Calculations on the reaction Ru(dmpd)2 → C14H21Ru* + H* (by C-H scission; Ru(dmpd)2 = bis(2,4-dimethylpentadienyl)ruthenium) on bare Mo(110) (1.12 nm² cell) with RPBE//r²SCAN+rVV10 (remark: r2SCAN+rVV10 missed its lab check on barriers) yield a transition-state energy (relative to the separated reactants) of -0.61 eV. Calculations on the etch step (*O)2SiF2 + FNO(g) → (*O)SiF3 + *ONO (FNO breaking the Si-O back bond; once the site has reacted with 1 HF) on α-cristobalite SiO2(101) with 4.9 F per nm² (1.63 nm² cell) with HSE06-D3(BJ)//r²SCAN+rVV10 with a CCSD(T) cluster correction (remark: not checked against measurements) yield an adsorption energy before reaction (negative if bound) of -0.15 eV and a reaction energy (from the separated reactants to the product) of -0.15 eV. Calculations on Al(CH3)3 adsorbed on Al/Ir-terminated IrAl(110) with detailed balance with unit sticking on r²SCAN+rVV10//rev-vdW-DF2 (remark: the same calculation in rev-vdW-DF2 missed its lab check on binding energies; a bond is so stretched that an adsorbate may be little more than its pieces; some starts fell apart, so it may be short-lived) yield a log10 of the desorption rate constant in s⁻¹ (200 °C) of -3.7, a log10 of the desorption rate constant in s⁻¹ (300 °C) of -0.1 and a log10 of the desorption rate constant in s⁻¹ (400 °C) of 2.4. Calculations on C adatom on a freestanding 2H-WSe<sub>2</sub> monolayer with HSE06 (remark: the same atoms are lower as another defect; not checked against measurements) yield a binding energy of the free neutral atom to the sheet (positive if bound) of 1.52 eV. With optB88-vdW//rev-vdW-DF2, we obtain for CH<sub>3</sub>C(CH<sub>2</sub>)OH on Ni(111) (remark: the same calculation in rev-vdW-DF2 missed its lab check) an adsorption energy (negative if bound) of -1.05 eV and a formation energy (against CH4(g), H2O(g) and H2(g)) of 2.26 eV. Calculations on the reaction Si-H* + Mo(NMe2)4 → Si-NMe2* + MoH(NMe2)3 (Mo(NMe2)4 = tetrakis(dimethylamido)molybdenum) on Si(100)-(2×1):H with one H per dimer atom (at a gas pressure of 10 Pa, in a 1.18 nm² simulation cell) with transition-state theory on optB88-vdW//r²SCAN+rVV10 (remark: r2SCAN+rVV10 missed its lab check on sticking probabilities; an electron probably moves on adsorption; from a constrained structure, not a true saddle; with estimated vibrations) yield a log10 of the rate constant of the reaction from the adsorbed state in s⁻¹ (250 °C) of 4.0. Calculations on gaseous ScOCl (name: chlorooxoscandium) with CCSD(T)//ωB97X-D3(BJ) (remark: not checked against measurements) yield a vertical ionization energy of 10.40 eV, an adiabatic ionization energy of 9.78 eV, a vertical electron affinity of 1.29 eV, an adiabatic electron affinity of 1.41 eV and an anion vertical detachment energy of 1.45 eV. Calculations on an H atom (neighbours In at 1.78 Å (which has 4 O), Zn at 1.89 Å (3 O); nearest O at 2.44 and 2.50 Å) at an O vacancy holding one H (charge 0; as H on metal; the missing O was bonded to 2 In, 1 Ga and 1 Zn; nearest metals In at 1.9 Å, Zn at 2.0 Å, Ga at 2.6 Å, In at 2.6 Å and Zn at 3.0 Å) in amorphous InGaZnO_x (In/Ga/Zn molar ratio 1/3/6) with r2SCAN (remark: a learned potential made the glass; this form is never the stable one in HSE06) yield a net s spin on the atom (in its PAW sphere) of 0.004 electrons. Calculations on one Ne atom in amorphous sp²-BN (at the transition state in the bottleneck of one simulation cell, within a ring of 8 B and 8 N, centered 2.15 Å from the nearest atom of the unperturbed glass, shortest contact Ne···N 2.33 Å) with r²SCAN+rVV10 (remark: the glass is a bond-switching model) yield a harmonic wavenumber of the guest with the glass held still (highest mode) of 350 cm-1 and a harmonic wavenumber of the guest with the glass held still (2nd highest mode) of 160 cm-1. Calculations on the gas-phase dissociation SnF4(NHMe2) → SnF4 + HNMe2 with r²SCAN-D4//ωB97X-D3(BJ) (remark: not checked against measurements) yield a bond dissociation energy at 0 K of 1.49 eV. Calculations on the Σ3 [1-10] (552)/(112) asymmetrical tilt grain boundary in bcc niobium with RPBE (remark: the same calculation in r2SCAN missed its lab check) yield a grain boundary energy of 1.183 J/m². With HSE06-D3(BJ)//r²SCAN+rVV10, we obtain for the reaction SiH4(g) → SiH3* + H* (dissociative adsorption) at two neighbouring rebonded atoms at a step's foot (bare Ge and bare Ge) on otherwise H-terminated Si(001)-(2×1) with rebonded SB steps (periodic surface cell, 4.73 nm²) (remark: not checked against measurements) an adsorption energy before reaction (negative if bound) of -0.41 eV and a reaction energy (from the separated reactants to the product) of -2.12 eV. With B2GP-PLYP-D3(BJ)//ωB97X-D3(BJ), we obtain for gaseous InO(OH) (name: hydroxooxoindium) (remark: not checked against measurements) a vertical ionization energy of 9.63 eV, an adiabatic ionization energy of 9.41 eV, a vertical electron affinity of 0.75 eV, an adiabatic electron affinity of 1.26 eV and an anion vertical detachment energy of 2.70 eV. With HSE06, we obtain for an interstitial O2 molecule in amorphous In-Ga oxide (In:Ga = 1:5) (at a site beside a void where it rests at charge 0 as a triplet O2 molecule, with O bonded to no metal, and O bonded to no metal, Fermi level at the conduction band minimum, against O2 gas) (remark: a learned potential made the glass; not checked against measurements, and a related check on crystals missed; without dispersion; one site in one model) a formation energy (charge 0) of 0.93 eV and a formation energy (charge -1) of -0.15 eV. Calculations on a Si dangling bond (backed by three Si) (charge 0; spin moment 1 μB; 0.9 Å into the Si from the interface; nearest its centre are Si at 0.0 Å, Si at 2.4 Å and Si at 2.4 Å) in a stack of SiO2 on Si(001) under 1.5% biaxial tension with PBEsol on HSE06 geometries (remark: atoms' shifts narrowly missed their lab check; one small model of the interface) yield an initial-state Si 2p binding-energy shift caused by the defect (one atom 3.9 Å from the defect's centre) of -0.01 eV, an initial-state Si 2p binding-energy shift caused by the defect (one atom 4.0 Å from the defect's centre) of 0.00 eV, an initial-state O 1s binding-energy shift caused by the defect (one atom 4.1 Å from the defect's centre) of -0.01 eV, an initial-state Si 2p binding-energy shift caused by the defect (mean over 2 atoms 4.1 Å from the defect's centre) of 0.00 eV and an initial-state Si 2p binding-energy shift caused by the defect (one atom 4.2 Å from the defect's centre) of 0.00 eV. Calculations on the reaction Si-F + HCl → Si-Cl + HF of one molecule with one Si-F bond in FSG (SiOF) with 7 at.% F (modeled as Si<sub>36</sub>F<sub>8</sub>O<sub>68</sub>) (at one 1.57 Å bond picked as typical, with the attacked Si bonded to 1 F and 3 O, and the leaving F to 1 Si, with the molecule beside it, before it reacts) with r²SCAN+rVV10 (remark: the glass is a bond-switching model) yield a distance from the attacked Si to the leaving F of 1.58 Å, a distance from the attacked Si to the molecule's Cl of 5.04 Å, a distance from the molecule's Cl to the transferred H of 1.28 Å and a distance from the leaving F to the transferred H of 2.33 Å. With RPBE, we obtain for Ag at the Cu Σ11 (332) symmetric tilt GB with [1-10] tilt axis (fcc) (Γ = 1/1.20 atoms/nm²) (remark: the same calculation in r2SCAN missed its lab check) a segregation energy from a substitutional site in bulk Cu (negative if bound) (most stable site) of -0.39 eV. With PBE0-D3(BJ)//ωB97X-D3(BJ), we obtain for the gas-phase ion-pair formation e⁻ + Mg(OH)(OEt) → Mg(OH)⁻ + OEt⁺ (rearranged) + e⁻ (remark: not checked against measurements) a thermochemical threshold energy at 0 K of 9.04 eV. With LAK on r²SCAN geometries, we obtain for an O atom (bonded to 2 In and 2 Zn; 2.96 Å from the defect) at interstitial H (charge -1; as H on metal; nearest metals Zn at 1.6 Å, Zn at 1.7 Å, Ga at 2.7 Å, Zn at 3.1 Å and In at 3.1 Å) in amorphous InGaZnO<sub>4</sub> with a low mass density of 5.24 g cm⁻³ (remark: such values missed their lab check; a learned potential made the glass; usually not the lowest form at this charge) a quadrupole coupling C_Q of ¹⁷O of -3.24 MHz. With r2SCAN, we obtain for a Zn atom (bonded to 4 O at 1.93 to 2.06 Å) in amorphous In-Zn-O with In:Zn = 1:1 (undefected host, quenched structure no. 2) (remark: such values missed their lab check; a learned potential made the glass) a quadrupole coupling C_Q of ⁶⁷Zn of 15.8 MHz and a field-gradient asymmetry η of 0.70. With B2GP-PLYP-D3(BJ)//ωB97X-D3(BJ), we obtain for the O⁻ + Rh(OH)<sub>2</sub>⁺ ion-pair channel of gas-phase RhO(OH)<sub>2</sub> under electron impact (remark: not checked against measurements; a ground state's spin is unsure) a thermochemical threshold energy at 0 K of 11.82 eV. Calculations on gas-phase ligand exchange between SiHCl<sub>3</sub> and SiH(CH<sub>3</sub>)<sub>3</sub> to form SiH<sub>2</sub>Cl<sub>2</sub> and SiCl(CH<sub>3</sub>)<sub>3</sub> with CCSD(T)//ωB97X-D3(BJ) (remark: not checked against measurements) yield a reaction enthalpy at 298 K of -20.4 kJ/mol. Calculations on gaseous WBr (name: tungsten monobromide) with ωB97M-V//ωB97X-D3(BJ) (remark: a ground state's spin is unsure) yield a change in the anion's energy on relaxing from the neutral's geometry of -0.05 eV. Calculations on bis(ethylcyclopentadienyl)ruthenium adsorbed on a full inhibitor layer of aniline (bound by aniline + OH* → C6H6N* + H2O; 2.7 per nm²) on a-TiO<sub>2</sub> with a surface OH coverage of 4.1 per nm² (simulation cell cross-section 1.46 nm²) with rev-vdW-DF2//r²SCAN+rVV10 (remark: not checked against measurements; one patch of a glass that a learned potential made) yield a molecular adsorption energy (negative if bound) of -1.02 eV.